Simulation summary

| formula | system | method | remark | Bader charge of the attacked As [e] | Bader charge of the leaving Se [e] | Bader charge of the molecule's O [e] | Bader charge of the transferred H [e] |
|---|---|---|---|---|---|---|---|
| amorphous As2Se3 | reaction As-Se + H2O → As-OH + H-Se of one molecule with one As-Se bond, at one 2.52 Å bond picked for a low transition state, with the attacked As bonded to 3 Se, and the leaving Se to 2 As at an angle of 87° to the bond, in the product | r2SCAN+rVV10 | a learned potential made the glass | 1.00 | -0.18 | -1.20 | -0.01 |